Simulation summary

| crystal | case | theory | remark | lower limit of log10 of the uptake rate on Cu(111) over that on HfO2 (250 °C) | lower limit of log10 of the uptake rate on Cu(111) over that on HfO2 (350 °C) | upper limit of log10 of the uptake rate on Cu(111) over that on HfO2 (250 °C) | upper limit of log10 of the uptake rate on Cu(111) over that on HfO2 (350 °C) |
|---|---|---|---|---|---|---|---|
| bare Cu(111) surface relative to amorphous HfO2 with 6.7 OH nm⁻² | initial uptake of tetrakis(tert-butoxo)hafnium after the inhibitor pyridine (100 Pa; a full layer wherever it stays), precursor pressure at the surface 10 Pa | transition-state theory on optB88-vdW//r2SCAN+rVV10 (no better than guessing on published processes) | r2SCAN+rVV10 missed its lab check on sticking probabilities; first steps on ideal surfaces, not a film's selectivity; one patch of a glass that a learned potential made; the limits are for a further step that takes 1 s or no time; this approach missed its lab check on selectivity; uptake on Cu(111) is rough | -4.0 | -6.5 | -1.0 | -2.1 |